Simulation summary

At the r2SCAN+D3(BJ) level, Hf2S4Se6Sn3 (space group P3m1) shows a hole mass (harmonic mean over directions) of 0.296 m_e.
At the mTASK level, BiNa2Te4Y (space group P2/m) shows a hole mass (harmonic mean over directions) of 0.443 m_e.
At the MGGAC level, In4P3Sb (space group Pmm2) (remark: doubtful) shows a hole mass (harmonic mean over directions) of 0.378 m_e.
According to MS1, CuSScSe (space group P3m1) has a hole mass (harmonic mean over directions) of 0.577 m_e.
At the GGA-PBEsol level, Cd3MgS2Se2 (space group Fmm2) shows a hole mass (harmonic mean over directions) of 0.324 m_e, a shear modulus (Hill average) of 16.25 GPa, a Young's modulus (Hill average) of 44.39 GPa, a Poisson's ratio (Hill average) of 0.366, a longitudinal speed of sound in a polycrystal of 4.045 km/s and a transverse speed of sound in a polycrystal of 1.861 km/s.
According to r²SCAN, GaN5Sc4 (space group I-4) has a hole mass (harmonic mean over directions) of 2.734 m_e and a highest zone-centre vibration of the computed cell of 608.5 cm⁻¹.
At the GGA-PBEsol level, Al3As2Cd3SbSe3 (space group Cm) shows a hole mass (harmonic mean over directions) of 0.187 m_e, a shear modulus (Hill average) of 24.75 GPa, a Young's modulus (Hill average) of 65.01 GPa, a highest zone-centre vibration of the computed cell of 339.0 cm⁻¹, an energy of mixing from CdAlAsSe and CdAlSbSe in the R3m structure of -0.390 meV/atom and a Poisson's ratio (Hill average) of 0.313.
According to GGA-PBEsol, BiBr6RbSr (space group P312) (remark: doubtful) has a hole mass (harmonic mean over directions) of 8.322 m_e.
According to GGA-PBEsol, Ca2GeN4Si (space group I-4) has a hole mass (harmonic mean over directions) of 0.969 m_e, a shear modulus (Hill average) of 65.47 GPa, a Young's modulus (Hill average) of 168.4 GPa, an elastic constant C11 of 323.7 GPa and an elastic constant C12 of 74.24 GPa.
According to HISS, F6GeNi (space group R-3) has a hole mass (harmonic mean over directions) of 5.434 m_e and a largest spin moment on one atom of 1.836 μB.
At the DFT-LDA level, CdI2O2Pb2 (space group C2/m) shows a hole mass (harmonic mean over directions) of 1.129 m_e, a shear modulus (Hill average) of 17.45 GPa, a Young's modulus (Hill average) of 44.89 GPa and a Poisson's ratio (Hill average) of 0.286.
At the TPSS level, ScIn5N6 (space group P3m1) (remark: doubtful: the gap is so narrow that the bands may be inverted) shows a hole mass (harmonic mean over directions) of 0.164 m_e.